* In-Ga-Zn oxide (amorphous, 3:2:1 metal atomic ratio), O atom (bonded to 2 In and 2 Ga; 3.96 Å from the defect) at an O vacancy holding one H (charge -1; as H on metal; the missing O was bonded to 2 In and 1 Ga; nearest metals In at 1.9 Å, In at 2.1 Å, Ga at 2.4 Å, Ga at 3.3 Å and Ga at 3.4 Å): r2SCAN (remark: not checked against measurements; a learned potential made the glass; it may ionize in a larger cell; metals trap two of the electrons, and in HSE06 such forms are almost never as stable as charge +1; without the cell's charged background, about 0.2 eV higher per unit of positive charge; with the core hole its sign may differ) O 1s BE shift (initial state only) vs. mean O BE of the defect-free film -0.16 eV, initial-state O 1s core-level shift (CLS) from the same atom's binding energy in the pristine structure -0.46 eV
* In-Ga-Zn oxide (amorphous, 2:1:3 metal atomic ratio), Zn atom (bonded to 4 O at 1.89 to 2.09 Å), defect-free, quenched sample 7: r2SCAN (remark: such values missed their lab check; a learned potential made the glass; the sign means little, as η is near 1) ⁶⁷Zn NQCC (C_Q) 21.7 MHz, EFG asymmetry parameter η 0.90
* monoclinic hafnium oxide, Te dopant on an O site, charge -1, spin 1/2, on the O site with 3 Hf at a mean 2.08 Å, about C1 symmetry, nucleus: Hf with 6 O at 2.10 to 2.24 Å and 1 Te at 2.58 Å, with the most spin: HSE06 (remark: hardly checked against measurements for such a metal; the orbital term is left out, and may be large; the isotropic part lacks core polarization) isotropic hyperfine coupling constant of ¹⁷⁷Hf -26.4 MHz, ¹⁷⁷Hf dipolar HFC A_dip (A∥ = A_iso + 2A_dip) -7.52 MHz
* [Ir(C3H4N2)(OH)(H2O)4]2+ (solvent: water), octahedral, singlet, ligand bound by 1 ring N, protonated at ring N; ligand, in any protonation state: imidazole: ωB97M-V/SMD//B3LYP-D4 with no outer waters Ir IAO atomic charge 1.32 e, intrinsic atomic orbital charge on the imidazole ligand 0.35 e, average intrinsic atomic orbital (IAO) charge per coordinated water molecule 0.22 e, IAO partial charge of the OH ligand -0.56 e, highest IAO charge on any H atom 0.451 e
* aluminum nitride, Ag dopant on an Al site, charge +1, 3 unpaired electrons: r²SCAN + T-matrix (remark: not checked against measurements; the defect's scattering is probably a little low; a charged defect's resonance can depend on the cell's size; leaves out scattering by the defect's spin or reorientation) lowest resonant phonon-scattering frequency, sharp or broad, from the scattering phase shifts 3.3 THz
* amorphous ternary oxide containing gallium and zinc in a mole ratio of 1 to 2, O atom (of a hydroxyl; neighbours Ga at 1.92 Å (which has 4 O), Zn at 2.03 Å (4 O), Zn at 2.25 Å (5 O); H at 0.982 Å; 0.98 Å from the defect) at an O vacancy holding two H (charge +2; as one H on metal and a hydroxyl; the missing O was bonded to 4 Zn; nearest metals Zn at 1.8 Å, Zn at 1.9 Å, Zn at 2.1 Å, Zn at 2.4 Å and Zn at 3.4 Å): r2SCAN (remark: not checked against measurements; a learned potential made the glass; without the cell's charged background, about 0.2 eV higher per unit of positive charge; with the core hole its sign may differ) O 1s BE shift (initial state only) vs. mean O BE of the defect-free film 0.56 eV, initial-state O 1s core-level shift (CLS) from the same atom's binding energy in the pristine structure 1.09 eV
* zinc-blende ZnSe in F-43m, N on Se's site, charge -1, no free-carrier scattering: r²SCAN + T-matrix and Boltzmann transport (remark: this method missed its lab check on dopants that give free carriers; the defect's scattering is probably a little low) concentration of defects at which the phonon thermal conductivity at 300 K falls by 10% 3.8e+19 cm⁻³, concentration of defects at which the phonon thermal conductivity at 300 K falls by 50% 7.2e+20 cm⁻³
* α-cristobalite SiO2(101) surface with 4.9 single silanol groups per nm², P atom (in C2H6O3P; bonded to 3 O, and to O of the surface) of the adsorbed product of the step O-H* + PO(OMe)3 → O-PO(OMe)2* + MeOH, coverage 0.61 per nm²: r²SCAN on r²SCAN+rVV10 geometries (remark: the product may have lower forms) atoms-in-molecules (AIM) charge on P in the ground state 3.75 e, Bader charge on core-ionised P, counting the hole's positive charge 3.54 e, screening electrons gained by the adsorbate with the core hole (Bader count, which overstates charge transfer) 0.33
* reaction TiF4(OH2)(g) + e⁻ → TiF3(OH2)(g) + F⁻(g): CCSD(T)//ωB97X-D3(BJ) (remark: not checked against measurements; some of this molecule's thresholds have a large triples correction) Eth (thermochemical, 0 K) 2.17 eV
* ordered In0.5Al0.5P in No. 115, Au dopant on an In site: r²SCAN with HSE06 band edges E_ZPL (hole capture, initial charge -2) 1.33 eV, lattice reorganization energy λ (h⁺ capture, initial q = -2) 0.14 eV, average vibrational quantum for hole capture by a center of charge -2 36 meV, lower bound to the Huang-Rhys S factor for hole capture at a centre in charge state -2 3.9, classical activation energy for non-radiative capture of a hole by the defect with charge -2 2.52 eV, photoluminescence linewidth at 300 K for recombination of a valence-band hole with the defect in charge state -2 0.22 eV
* CuCl2(001), reaction Cu* + Cl* + Htfac(g) → Cu(tfac)* + HCl(g) (tfac = trifluoroacetylacetonate) at a top Cu atom (originally bonded to 4 Cl), 1.67 nm² cell: rev-vdW-DF2//r²SCAN+rVV10 (remark: not checked against measurements; a lower magnetic state may exist; its electronic state is in doubt) reaction energy of ligand uptake 1.19 eV
* amorphous ternary oxide containing indium and zinc in a mole ratio of 1 to 5, Zn atom (bonded to 4 O; 2.63 Å from the defect) at an O vacancy with one H 3.5 Å away (charge -1; as H on metal; the missing O was bonded to 1 In and 3 Zn; the metals nearest to the vacant site are In at 1.6 Å, Zn at 1.9 Å, Zn at 2.6 Å, Zn at 2.6 Å and Zn at 3.0 Å): LAK on r²SCAN geometries (remark: such values missed their lab check; a learned potential made the glass; metals trap two of the electrons, and in HSE06 such forms are almost never as stable as charge +1; includes a lasting rearrangement of the glass) ⁶⁷Zn NQCC (C_Q) 23.9 MHz